C15 KBi2, Cs_K, site fraction 1/8; LAK (remark: doubtful: it includes the strain energy of another functional's geometry); substitutional energy 0.02 eV
orthorhombic W2MoSi6(001) surface [#21], 13.2 Å thick film; DFT (PBEsol); WF 4.32 eV
hexagonal AuScO2 [#194]; DFT (PBEsol); E_f -2.27 eV atom⁻¹
MoSeTe [P-3m1]; HSE06@PBE; calculated Eg (direct) 1.830 eV